a-GaZnO (Ga:Zn = 5:1), O atom (bonded to 3 Ga; 2.52 Å from the defect) at an O vacancy with two H 2.7 and 4.2 Å away (charge +2; as one H on metal and a hydroxyl; the missing O was bonded to 3 Ga; the metals nearest to the vacant site are Ga at 2.0 Å, Ga at 2.1 Å, Ga at 2.4 Å, Ga at 2.8 Å and Ga at 3.4 Å) | LAK on r²SCAN geometries (remark: such values missed their lab check; a learned potential made the glass) | C_Q (e²qQ/h) of ¹⁷O: 3.55 MHz
a-InGaO (In:Ga = 1:2), O atom (bonded to 1 In and 2 Ga; 3.71 Å from the defect) at an O vacancy holding one H (charge +1; as H on metal; the missing O was bonded to 1 In and 3 Ga; nearest metals Ga at 1.9 Å, Ga at 1.9 Å, Ga at 2.2 Å, In at 2.3 Å and Ga at 3.4 Å) | r2SCAN (remark: such values missed their lab check; a learned potential made the glass) | C_Q (e²qQ/h) of ¹⁷O: 5.06 MHz | asymmetry ηQ of the quadrupole coupling tensor: 0.71
amorphous In-Ga oxide (In:Ga = 2:1), O atom (of a hydroxyl; neighbours Ga at 2.04 Å (which has 6 O), In at 2.32 Å (5 O), In at 2.39 Å (6 O); H at 0.971 Å; 0.97 Å from the defect) at interstitial H (charge +1; as a hydroxyl; nearest metals Ga at 2.4 Å, In at 2.6 Å, Ga at 2.9 Å, In at 2.9 Å and In at 3.1 Å) | LAK on r²SCAN geometries (remark: such values missed their lab check; a learned potential made the glass) | C_Q (e²qQ/h) of ¹⁷O: -6.71 MHz | asymmetry ηQ of the quadrupole coupling tensor: 0.51
a-GaZnO (Ga:Zn = 1:1), O atom (bonded to 3 Ga; 2.93 Å from the defect) at an O vacancy holding two H (charge 0; as two H on metals; the missing O was bonded to 2 Ga and 1 Zn; nearest metals Ga at 1.7 Å, Ga at 2.9 Å, Ga at 3.1 Å, Zn at 3.6 Å and Ga at 3.7 Å) | LAK on r²SCAN geometries (remark: such values missed their lab check; a learned potential made the glass; includes a lasting rearrangement of the glass) | C_Q (e²qQ/h) of ¹⁷O: 4.43 MHz
a-InZnO (In:Zn = 1:2), O atom (bonded to 1 In and 3 Zn at 1.91 to 2.22 Å), melt-quench model no. 4, without defects | r²SCAN with semicore states (remark: such values missed their lab check; a learned potential made the glass) | C_Q (e²qQ/h) of ¹⁷O: -1.18 MHz
amorphous In-Ga-Zn-O (In:Ga:Zn = 2:3:1), O atom (bonded to 2 In and 1 Ga; to 2 In, 1 Ga and 1 Zn without the defect; 3.06 Å from the defect) at an O vacancy (charge +2; the missing O was bonded to 1 In and 2 Ga; nearest metals Ga at 2.2 Å, In at 2.2 Å, Ga at 2.8 Å, Zn at 3.0 Å and In at 3.1 Å) | HSE06 on r²SCAN geometries (remark: such values missed their lab check; a learned potential made the glass) | C_Q (e²qQ/h) of ¹⁷O: 4.38 MHz
amorphous In-Ga-Zn-O (In:Ga:Zn = 1:4:1), O atom (bonded to 1 In, 2 Ga and 1 Zn at 1.95 to 2.33 Å), melt-quench model no. 7, without defects | r²SCAN with semicore states (remark: such values missed their lab check; a learned potential made the glass) | C_Q (e²qQ/h) of ¹⁷O: 1.48 MHz
amorphous Ga-Zn oxide (Ga:Zn = 1:5), O atom (bonded to 1 Ga and 2 Zn at 1.82 to 1.90 Å), defect-free, quenched sample 6 | r²SCAN with semicore states (remark: such values missed their lab check; a learned potential made the glass) | C_Q (e²qQ/h) of ¹⁷O: 4.14 MHz
a-InZnO (In:Zn = 1:1), O atom (bonded to 3 In and 1 Zn; 3.85 Å from the defect) at an O vacancy (charge +2; the missing O was bonded to 2 In and 2 Zn; nearest metals Zn at 2.1 Å, In at 2.3 Å, Zn at 2.5 Å, In at 3.0 Å and In at 3.6 Å) | r2SCAN (remark: such values missed their lab check; a learned potential made the glass; includes a lasting rearrangement of the glass) | C_Q (e²qQ/h) of ¹⁷O: 1.12 MHz | asymmetry ηQ of the quadrupole coupling tensor: 0.81
amorphous In-Ga-Zn-O (In:Ga:Zn = 2:1:1), O atom (bonded to 3 In and 1 Zn; to 2 In and 1 Zn without the defect; 2.90 Å from the defect) at interstitial H (charge -1; as H on metal; nearest metals In at 1.8 Å, In at 2.7 Å, Zn at 2.8 Å, Zn at 2.9 Å and Zn at 3.5 Å) | r2SCAN (remark: such values missed their lab check; a learned potential made the glass; usually not the lowest form at this charge) | C_Q (e²qQ/h) of ¹⁷O: 3.93 MHz | asymmetry ηQ of the quadrupole coupling tensor: 0.70
a-GaZnO (Ga:Zn = 1:2), O atom (neighbours Zn at 1.88 Å (which has 4 O), Zn at 1.98 Å (2 O), Zn at 2.01 Å (4 O), Zn at 2.12 Å (4 O); 3.12 Å from the defect) at an O vacancy with one H 2.6 Å away (charge -1; as H on metal; the missing O was bonded to 4 Zn; the metals nearest to the vacant site are Zn at 1.5 Å, Zn at 1.6 Å, Zn at 1.8 Å, Zn at 2.1 Å and Zn at 3.5 Å) | HSE06 on r²SCAN geometries (remark: such values missed their lab check; a learned potential made the glass; metals trap two of the electrons, and in HSE06 such forms are almost never as stable as charge +1; the sign means little, as η is near 1) | C_Q (e²qQ/h) of ¹⁷O: 1.30 MHz | asymmetry ηQ of the quadrupole coupling tensor: 0.92
non-crystalline InGaZnO₄ formed by cooling at 3 kelvin per picosecond, O atom (bonded to 1 In, 1 Ga and 1 Zn; 2.54 Å from the defect) at an O vacancy with one H 2.2 Å away (charge -1; as H on metal; the missing O was bonded to 1 In, 1 Ga and 2 Zn; the metals nearest to the vacant site are Ga at 1.7 Å, Zn at 1.8 Å, Zn at 2.3 Å, In at 2.4 Å and Zn at 2.9 Å) | LAK on r²SCAN geometries (remark: such values missed their lab check; a learned potential made the glass; metals trap two of the electrons, and in HSE06 such forms are almost never as stable as charge +1) | C_Q (e²qQ/h) of ¹⁷O: 4.81 MHz
amorphous In-Ga-Zn oxide (In:Ga:Zn = 3:2:1), O atom (bonded to 3 In and 1 Ga at 2.07 to 2.35 Å), defect-free, quenched sample 8 | LAK on r²SCAN geometries (remark: such values missed their lab check; a learned potential made the glass) | C_Q (e²qQ/h) of ¹⁷O: -1.65 MHz
amorphous In-Ga-Zn-O (In:Ga:Zn = 4:1:1), O atom (bonded to 4 In; 2.72 Å from the defect) at an O vacancy holding one H (charge -1; as H on metal; the missing O was bonded to 3 In; nearest metals In at 1.4 Å, In at 2.2 Å, In at 2.6 Å, In at 3.6 Å and Ga at 3.8 Å) | r2SCAN (remark: such values missed their lab check; a learned potential made the glass; metals trap two of the electrons, and in HSE06 such forms are almost never as stable as charge +1; includes a lasting rearrangement of the glass) | C_Q (e²qQ/h) of ¹⁷O: -2.37 MHz | asymmetry ηQ of the quadrupole coupling tensor: 0.61
a-InZnO (In:Zn = 2:1), O atom (bonded to 4 In at 2.08 to 2.31 Å), melt-quench model no. 8, without defects | LAK on r²SCAN geometries (remark: such values missed their lab check; a learned potential made the glass) | C_Q (e²qQ/h) of ¹⁷O: -2.71 MHz
amorphous In-Ga oxide (In:Ga = 1:5), O atom (bonded to 1 In and 2 Ga; 3.26 Å from the defect) at an O vacancy holding one H (charge +1; as H on metal; the missing O was bonded to 3 Ga; nearest metals Ga at 1.8 Å, Ga at 2.0 Å, Ga at 2.1 Å, Ga at 3.1 Å and Ga at 3.6 Å) | HSE06 on r²SCAN geometries (remark: such values missed their lab check; a learned potential made the glass) | C_Q (e²qQ/h) of ¹⁷O: 5.95 MHz
a-InZnO (In:Zn = 1:3), O atom (bonded to 2 In and 1 Zn; 3.90 Å from the defect) at interstitial H (charge -1; as a hydroxyl; nearest metals Zn at 2.5 Å, In at 2.5 Å, Zn at 2.6 Å, In at 2.7 Å and Zn at 2.7 Å) | r2SCAN (remark: such values missed their lab check; a learned potential made the glass; it may ionize in a larger cell; metals trap two of the electrons, and in HSE06 such forms are almost never as stable as charge +1) | C_Q (e²qQ/h) of ¹⁷O: -2.82 MHz | asymmetry ηQ of the quadrupole coupling tensor: 0.58
amorphous In-Ga-Zn-O (In:Ga:Zn = 2:1:2), O atom (bonded to 1 In and 3 Zn; 3.33 Å from the defect) at an O vacancy (charge 0; the missing O was bonded to 2 Ga and 1 Zn; nearest metals Ga at 1.3 Å, Zn at 1.9 Å, Ga at 2.7 Å, Zn at 2.8 Å and In at 3.4 Å) | LAK on r²SCAN geometries (remark: such values missed their lab check; a learned potential made the glass; includes a lasting rearrangement of the glass) | C_Q (e²qQ/h) of ¹⁷O: 1.96 MHz
a-GaZnO (Ga:Zn = 2:1), O atom (bonded to 2 Ga; 2.71 Å from the defect) at an O vacancy with one H 2.8 Å away (charge -1; as H on metal; the missing O was bonded to 2 Ga and 1 Zn; the metals nearest to the vacant site are Ga at 1.5 Å, Ga at 1.5 Å, Zn at 2.6 Å, Ga at 3.5 Å and Zn at 3.5 Å) | r2SCAN (remark: such values missed their lab check; a learned potential made the glass; metals trap two of the electrons) | C_Q (e²qQ/h) of ¹⁷O: -5.37 MHz | asymmetry ηQ of the quadrupole coupling tensor: 0.74
amorphous In-Ga-Zn-O (In:Ga:Zn = 2:1:3), O atom (bonded to 1 In, 1 Ga and 2 Zn; 3.02 Å from the defect) at interstitial H (charge -1; as H on metal; nearest metals Zn at 1.7 Å, Zn at 1.9 Å, Zn at 2.5 Å, Zn at 2.8 Å and Zn at 3.1 Å) | LAK on r²SCAN geometries (remark: such values missed their lab check; a learned potential made the glass; usually not the lowest form at this charge; includes a lasting rearrangement of the glass) | C_Q (e²qQ/h) of ¹⁷O: -1.96 MHz
a-InGaO (In:Ga = 3:1), O atom (bonded to 1 In and 1 Ga at 1.80 to 2.07 Å), melt-quench model no. 8, without defects | LAK on r²SCAN geometries (remark: such values missed their lab check; a learned potential made the glass) | C_Q (e²qQ/h) of ¹⁷O: -5.33 MHz
amorphous Ga₂O₃, O atom (bonded to 3 Ga at 1.87 to 1.92 Å) (the lower in coupling of 2 such), melt-quench model no. 8, without defects | r²SCAN with semicore states (remark: such values missed their lab check; a learned potential made the glass) | C_Q (e²qQ/h) of ¹⁷O: 4.03 MHz
amorphous In-Ga-Zn oxide (In:Ga:Zn = 3:1:2), O atom (bonded to 1 In, 1 Ga and 2 Zn; 2.90 Å from the defect) at an O vacancy holding two H (charge 0; as two H on metals; the missing O was bonded to 1 In and 2 Zn; nearest metals Zn at 2.0 Å, In at 2.0 Å, Zn at 2.3 Å, In at 3.2 Å and Ga at 3.5 Å) | LAK on r²SCAN geometries (remark: such values missed their lab check; a learned potential made the glass; the sign means little, as η is near 1) | C_Q (e²qQ/h) of ¹⁷O: -1.74 MHz
a-InZnO (In:Zn = 5:1), O atom (bonded to 3 In and 1 Zn at 2.07 to 2.33 Å), melt-quench model no. 3, without defects | LAK on r²SCAN geometries (remark: such values missed their lab check; a learned potential made the glass) | C_Q (e²qQ/h) of ¹⁷O: -1.88 MHz